DFT results

According to r²SCAN+rVV10, Cs2S8O25 (space group P1) has a volume per atom of 17.0 Å³ per atom.
According to the study of doping limits (r²SCAN+rVV10, against HSE06's band edges), Y2Se2S (space group Pnma) has an E_pin(p-type) − E_VBM of -0.13 eV and a CBM energy minus n-type Fermi-level pinning energy of -1.15 eV.
At the r²SCAN+rVV10 level, Ta14W13MoO76Te (space group R3) shows a volume per atom of 15.6 Å³ per atom.
At the DFT-r2SCAN level, the (001) surface of Ta4RhPt7 (space group C2) shows an E_surf of 1.91 J/m2.
According to r²SCAN+rVV10, an AlNiPt2(111) slab (space group P4/mmm) has an E_surf of 2.15 J/m2.
At the DFT-r2SCAN level, NaCaOF (space group P4/mmm) shows a magnetization M of 0.00 μB/atom.
At the the study of a defect in DD-RSH-CAM (with r²SCAN's lattice and size correction) level, an As vacancy defect (VAs) in Mg2Na4SiAs4 (space group I-42m) shows an EC − ED (DD-RSH-CAM) of 0.62 eV, an EA − E_VBM of the defect (DD-RSH-CAM) of 1.82 eV and a deepest defect level from the nearest band edge (DD-RSH-CAM) of 0.62 eV.
At the DFT-r2SCAN level, a Ga3Pt2Li2Si(001) slab (space group P-4m2) shows an E_surf of 0.72 J/m2.
According to DFT-r2SCAN, Ni8Zn3GeSi12 (space group Imm2) has a magnetization M of 0.00 μB/atom.
At the DFT-r2SCAN level, AlSbSiO6 (space group P42nm) shows a STH binding energy of 0.20 eV and a self-trapped hole level depth of 1.30 eV.
According to DFT-r2SCAN, the (310) surface of Ba4HfTi3O12 (space group I4mm) has an E_surf of 1.19 J/m2.
At the DFT-r2SCAN level, an O interstitial (O_i) in NbB (space group Pnma) shows a change in cell volume induced by one extra oxygen atom of 10.5 Å^3 and a change in total magnetization of the cell upon insertion of one O atom of 0.00 μ_B.